Computed values

the gas-phase reaction SiH3(NHtBu) → SiH3(NH2) + Me2C=CH2 was studied in PBE0-D3(BJ), where its magnitude of the imaginary vibrational frequency at the first-order saddle point equals 1994 cm⁻¹, its transition-state C-H bond length (bond being broken) equals 1.345 Å, its transition-state N-C bond length (bond being broken) equals 2.102 Å and its TS N-H bond distance (bond being made) equals 1.384 Å.
Within PBE0-D3(BJ), the gas-phase reaction Ta(OMe)5 → TaH(OMe)4 + HCHO is found to have a magnitude of the imaginary vibrational frequency at the first-order saddle point of 269 cm⁻¹, a transition-state C-H bond length (bond being broken) of 2.327 Å, a transition-state Ta-O bond length (bond being broken) of 2.492 Å and a TS Ta-H bond distance (bond being made) of 1.834 Å.
the gas-phase reaction AlCl2(NHiPr) → AlCl2(NH2) + propene was studied in PBE0-D3(BJ), where its magnitude of the imaginary vibrational frequency at the first-order saddle point equals 1124 cm⁻¹, its transition-state C-H bond length (bond being broken) equals 1.733 Å, its transition-state N-C bond length (bond being broken) equals 1.586 Å and its TS N-H bond distance (bond being made) equals 1.143 Å.
the gas-phase reaction Zn(NEtMe)2 → Zn(NHMe)(NEtMe) + C2H4 was studied in PBE0-D3(BJ), where its magnitude of the imaginary vibrational frequency at the first-order saddle point equals 1100 cm⁻¹, its transition-state C-H bond length (bond being broken) equals 1.690 Å, its transition-state N-C bond length (bond being broken) equals 1.549 Å and its TS N-H bond distance (bond being made) equals 1.155 Å.
the gas-phase reaction SiMe3(NMe2) + NH3 → SiMe3(NH2) + HNMe2 was studied in PBE0-D3(BJ), where its magnitude of the imaginary vibrational frequency at the first-order saddle point equals 996 cm⁻¹, its transition-state N-H bond length (bond being broken) equals 1.380 Å, its transition-state Si-N bond length (bond being broken) equals 1.931 Å, its TS N-H bond distance (bond being made) equals 1.193 Å and its TS Si-N bond distance (bond being made) equals 2.108 Å.
the gas-phase reaction BiH2(OMe) → BiH3 + HCHO was studied in PBE0-D3(BJ), where its magnitude of the imaginary vibrational frequency at the first-order saddle point equals 878 cm⁻¹, its transition-state C-H bond length (bond being broken) equals 1.315 Å, its transition-state Bi-O bond length (bond being broken) equals 2.430 Å and its TS Bi-H bond distance (bond being made) equals 1.999 Å.
the gas-phase reaction Al(NEt2)3 + H2S → Al(NEt2)2(SH) + HNEt2 was studied in PBE0-D3(BJ), where its magnitude of the imaginary vibrational frequency at the first-order saddle point equals 120 cm⁻¹, its transition-state S-H bond length (bond being broken) equals 1.404 Å, its transition-state Al-N bond length (bond being broken) equals 1.841 Å, its TS N-H bond distance (bond being made) equals 1.871 Å and its TS Al-S bond distance (bond being made) equals 2.676 Å.
the gas-phase reaction Sc(dmap)3 + H2O → Sc(OH)(dmap)2 + Hdmap (dmap: 1-dimethylamino-2-propoxo) was studied in PBE0-D3(BJ), where its magnitude of the imaginary vibrational frequency at the first-order saddle point equals 65 cm⁻¹, its transition-state O-H bond length (bond being broken) equals 1.359 Å, its transition-state Sc-O bond length (bond being broken) equals 2.324 Å, its TS O-H bond distance (bond being made) equals 1.077 Å and its TS Sc-O bond distance (bond being made) equals 2.179 Å.
the gas-phase reaction Cd(NEtMe)2 → Cd(NHMe)(NEtMe) + C2H4 was studied in PBE0-D3(BJ), where its magnitude of the imaginary vibrational frequency at the first-order saddle point equals 1285 cm⁻¹, its transition-state C-H bond length (bond being broken) equals 1.642 Å, its transition-state N-C bond length (bond being broken) equals 1.542 Å and its TS N-H bond distance (bond being made) equals 1.175 Å.
the gas-phase reaction SiH3(NHiPr) → SiH3(NH2) + propene was studied in PBE0-D3(BJ), where its magnitude of the imaginary vibrational frequency at the first-order saddle point equals 1121 cm⁻¹, its transition-state C-H bond length (bond being broken) equals 1.728 Å, its transition-state N-C bond length (bond being broken) equals 1.648 Å and its TS N-H bond distance (bond being made) equals 1.131 Å.
the gas-phase reaction AlH3(NEtMe2) → AlH(NEtMe2) + H2 was studied in PBE0-D3(BJ), where its magnitude of the imaginary vibrational frequency at the first-order saddle point equals 1224 cm⁻¹, its shortest Al-H distance in the transition state (breaking bond) equals 1.608 Å, its longest Al-H distance in the transition state (breaking bond) equals 1.810 Å and its internuclear distance of the partially formed H-H bond in the activated complex equals 1.202 Å.
the gas-phase reaction Al(CH2CHCH2)I2 → AlI + CH2CHCH2I was studied in PBE0-D3(BJ) (remark: a bond opens before this saddle, over an unknown barrier), where its abs(ν_imag) at the TS equals 199 cm⁻¹, its breaking Al-I bond distance at the TS equals 3.121 Å, its breaking Al-C bond distance at the TS equals 3.443 Å and its C···I distance in the TS geometry (bond making) equals 2.284 Å.
the gas-phase reaction Nb((CH3)3CN)(N(CH3)2)3 → NbH((CH3)3CN)(N(CH3)2)2 + CH3NCH2 was studied in PBE0-D3(BJ), where its abs(ν_imag) at the TS equals 130 cm⁻¹, its breaking C-H bond distance at the TS equals 2.136 Å, its breaking Nb-N bond distance at the TS equals 2.462 Å and its Nb···H distance in the TS geometry (bond making) equals 1.87 Å.
Within ωB97M-V, the gas-phase reaction In(acac)3 + NH3 → In(NH2)(acac)2 + Hacac (acac: acetylacetonato) is found to have a magnitude of the imaginary vibrational frequency at the first-order saddle point of 860 cm⁻¹, a transition-state N-H bond length (bond being broken) of 1.337 Å, a transition-state In-O bond length (bond being broken) of 3.474 Å, a TS O-H bond distance (bond being made) of 1.162 Å and a TS In-N bond distance (bond being made) of 2.083 Å.
Within PBE0-D3(BJ), the gas-phase reaction TiCp(NMe2)3 + NH3 → Ti(NH2)(NMe2)3 + CpH is found to have a magnitude of the imaginary vibrational frequency at the first-order saddle point of 1196 cm⁻¹, a transition-state N-H bond length (bond being broken) of 1.308 Å, a transition-state Ti-C bond length (bond being broken) of 4.187 Å, a TS C-H bond distance (bond being made) of 1.424 Å and a TS Ti-N bond distance (bond being made) of 2.055 Å.
the gas-phase reaction Sn(NMe2)4 + H2S → Sn(NMe2)3(SH) + HNMe2 was studied in PBE0-D3(BJ), where its magnitude of the imaginary vibrational frequency at the first-order saddle point equals 688 cm⁻¹, its transition-state S-H bond length (bond being broken) equals 1.583 Å, its transition-state Sn-N bond length (bond being broken) equals 2.112 Å, its TS N-H bond distance (bond being made) equals 1.354 Å and its TS Sn-S bond distance (bond being made) equals 3.767 Å.